Simulation summary

Calculations on titanium orthosilicate in #65 with hybrid DFT (HSE06) yield a theoretical energy band gap of 2.64 eV.